With r²SCAN, we obtain for amorphous Zr45Ta37Ti18 oxide (remark: a learned potential made the glass) a static relative permittivity εr of 21.662.
With r2SCAN+rVV10, we obtain for amorphous SiTe (atomic ratio Si:Te = 28:72) (remark: a learned potential made the glass; this method failed its lab check; its conductivities tend to be low) an Allen-Feldman thermal conductivity at 600 K of 0.111 W/(m·K).